DD-r2SCANH with spin-orbit coupling gives Sr2LaBiO6 (P21/c) an energy by which the lowest direct gap exceeds the band gap with the DD-r2SCANH functional of 0.47 eV.